{"formula": "diamond cubic Si", "sg": "Fd-3m", "case": "C on Si's site next to S on Si's site, charge +1, spin 1/2, about C3v symmetry, nucleus: Si with 4 Si at 2.35 to 2.36 Å, 4.01 Å from the atom with the most spin, mean of 3 alike", "xc": "r2SCAN on HSE06 geometries", "remark": "sensitive to the k-mesh", "net spin on the atom (in its Voronoi cell) [electrons]": -0.001}